* CoNi2OsIr2Pt4 (space group No. 99): DFT (r2SCAN) volume 13.7 Å3/atom
* Cu3Sc5In2S10 (space group P2/m): r2SCAN+rVV10 volume 19.6 Å3/atom
* HfTi3N (space group Pmn21): DFT (r2SCAN) magnetic moment 0.00 μ_B/atom
* TlPdO2 (space group No. 74): DFT (PBEsol) volume 14.2 Å3/atom
* V7Te10 (space group C2/m): r2SCAN+rVV10 density 6.60 g/cm^3, energy above the convex hull of competing phases 38 meV atom⁻¹, cohesive energy (E_coh) 4.05 eV atom⁻¹, DOS at the Fermi level 0.48 per eV per atom
* ScZr23N32 (space group No. 6): DFT (r2SCAN) ΔEf -1.78 eV atom⁻¹
* Nb2WSi2 (space group No. 127): DFT (r2SCAN) ΔEf -0.53 eV atom⁻¹
* ordered YTe0.5Se0.5 (space group No. 194): r2SCAN+rVV10 volume 26.1 Å3/atom